Calculated properties

- triclinic bismuth orthoniobate: r²SCAN total magnetic moment per atom 0.00 μB per atom
- BSe in P63/mmc: r²SCAN total magnetic moment per atom 0.00 μB per atom